Computed values

At the hybrid DFT (HSE06) level, the (10-10) facet of trigonal V2W in P-3m1 (t_film = 7.3 Å) (remark: doubtful: it includes the strain energy of another functional's geometry) shows a surface energy of 3.1 J/m2.
At the hybrid DFT (HSE06) level, the (1 0 0) facet of tetragonal Cd5Se4Te in I-4 (t_film = 14.6 Å) shows a surface energy of 0.6 J/m2.